DFT results

We ran r²SCAN on Ca3ZnIn3Ge2 (P-62m, #189) and found that its atomic volume is 23.6 Å^3/atom.
We ran HSE on CdGe(PO4)2 (C2/m, #12) and found that its computed band gap is 4.87 eV.
When K2InTiI6 (P1) is calculated with r²SCAN+U+rVV10, the separation of the two highest valence bands in the VBM spin channel is 0.01 eV.
We ran r²SCAN+rVV10 on Ba2InSnS5 (Cmc21) and found that its Vzz(In) is 7.98 ×10²¹ V/m², its quadrupole asymmetry parameter for indium is 0.95, its abs(CQ) for In is 149 MHz, its highest In NQR frequency is 22.9 MHz, its Vzz(Sn) is -11.0 ×10²¹ V/m² and its quadrupole asymmetry parameter for tin is 0.81.
When Ti4CP2N (P-3m1, #164) is calculated with r²SCAN, the abs(CQ) for N is 0.036 MHz and the highest N NQR frequency is 0.027 MHz.
We ran r²SCAN+rVV10 on C18H16S2 (P-1, #2) and found that its mean C Bader volume is 9.8 Å3, its mean H Bader volume is 6.6 Å3 and its mean S Bader volume is 23.1 Å3.
When Pd5AuBi (P4/mmm) is calculated with r²SCAN, the hyperbolic spectral bandwidth Δ(ħω) is 0.00 eV and the interband ε2 averaged over 800–2500 nm is 34.
We ran r²SCAN on MgIn3Ga4 (C2/m, #12) and found that its number of electrons in occupied 5s states per In atom is 1.2, its occupied In 5s band centre relative to EF is -4.91 eV, its number of electrons in occupied 5p states per In atom is 1.8, its occupied In 5p band centre relative to EF is -3.33 eV, its number of electrons in occupied 4s states per Ga atom is 1.3 and its occupied Ga 4s band centre relative to EF is -5.61 eV.
We ran r²SCAN on ErAuSn (P63mc, #186) and found that its interband contribution to ε2 at 0.5 eV is 0.59, its interband contribution to ε2 at 0.75 eV is 6.0, its interband contribution to ε2 at 1 eV is 15, its interband contribution to ε2 at 1.25 eV is 16, its interband contribution to ε2 at 1.5 eV is 14 and its interband contribution to ε2 at 2 eV is 29.
We ran r²SCAN on La6CoSn2S14 (P3) and found that its convex hull distance ΔE_hull is 11 meV/atom, its cohesive energy (E_coh) is 5.13 eV per atom, its mass per unit volume is 4.69 g/cm3 and its spin-orbit-corrected formation energy per atom is -1.821 eV per atom. When La3Co0.5SnS7 (alloy, hexagonal, P63) is measured, the density is 4.782 g/cm³ (calculated from lattice parameters).
When PaOsPO (P4/nmm, #129) is calculated with r²SCAN, the minimum osmium–phosphorus bond distance d_min is 2.34 Å and the minimum protactinium–oxygen bond distance d_min is 2.37 Å.
When Rh2GaAl8 (C2/m, #12) is calculated with r²SCAN, the real part of the dielectric function at 633 nm is 4.0 and the imaginary part of the dielectric constant at a wavelength of 633 nm is 35.
We ran r²SCAN on LaOsSi (P4/nmm, #129) and found that its CIELAB lightness L* is 71, its a* value is 0.00, its b* is 1 and its colour coordinate C* (CIELAB) is 1.
When SrAu2 (I41/amd, #141) is calculated with r²SCAN, the real part of the dielectric function at 633 nm is 0.85 and the imaginary part of the dielectric constant at a wavelength of 633 nm is 11.
We ran r²SCAN on ScHf4N4 (I4/m, #87) and found that its absorption cross section per particle volume (C_abs/V) for a small sphere immersed in water, 400 to 700 nm is 23 μm²/μm³ and its absorption cross section per particle volume (C_abs/V) for a small sphere immersed in water, 700 to 1350 nm is 5.5 μm²/μm³.
We ran r²SCAN on ScMgZr2N (P4/mmm, #123) and found that its Vzz(N) is 0.88 ×10²¹ V/m², its quadrupole asymmetry parameter for nitrogen is 0.00, its abs(CQ) for N is 0.433 MHz and its highest N NQR frequency is 0.325 MHz.
When ordered GaAs0.875P0.125 (F-43m, #216) is calculated with GW (G₀W₀@r²SCAN), the quasiparticle renormalization factor Z at the VBM is 0.78, the quasiparticle weight at the conduction band minimum is 0.79 and the bandgap calculated with spin–orbit coupling (SOC) is 1.52 eV.
We ran r²SCAN on Rb4P2Se6·4H2O (Pnnm, #58) and found that its electron effective mass along [001] is 0.35 m_e, its electron m* (∥ b) is 0.43 m_e and its conduction-band effective mass along a is 2.9 m_e.
When TaPd5Pt6 (Immm) is calculated with r²SCAN, the free-carrier plasma frequency is 4.08 eV, the Fermi velocity vF (rms) is 3.00 ×10⁵ m/s, the ρλ is 10.4 ×10⁻¹⁶ Ω m², the minimum unscreened plasma frequency is 3.88 eV, the highest plasma frequency ωp in any direction is 4.31 eV and the best-axis ρλ is 9.13 ×10⁻¹⁶ Ω m².
When Ni3Ge (Pmmn, #59) is calculated with r²SCAN, the CIELAB lightness L* is 80, the a* value is 0.00, the b* is 7 and the colour coordinate C* (CIELAB) is 7.
We ran r²SCAN on LaNiNb2N4 (Cmcm, #63) and found that its abs(CQ) for Ni is 21.9 MHz, its highest Ni NQR frequency is 11.8 MHz, its Vzz(Nb) is -5.63 ×10²¹ V/m², its quadrupole asymmetry parameter for niobium is 0.41, its abs(CQ) for Nb is 43.6 MHz and its highest Nb NQR frequency is 7.16 MHz.
When ErPd2In (Fm-3m) is calculated with r²SCAN, the CIELAB lightness L* is 79, the a* value is 4, the b* is 38 and the colour coordinate C* (CIELAB) is 38.
We ran r²SCAN on Cs2MnPo2 (Ibam) and found that its ⟨μ_spin(Mn)⟩ including induced moments is 4.9 Bohr magnetons.
We ran r²SCAN+U on melilite Sr2CoGe2O7 and found that its Vzz(Sr) is -6.48 ×10²¹ V/m², its quadrupole asymmetry parameter for strontium is 0.18, its abs(CQ) for Sr is 47.8 MHz, its highest Sr NQR frequency is 7.94 MHz, its Vzz(Co) is 2.37 ×10²¹ V/m² and its quadrupole asymmetry parameter for cobalt is 0.00.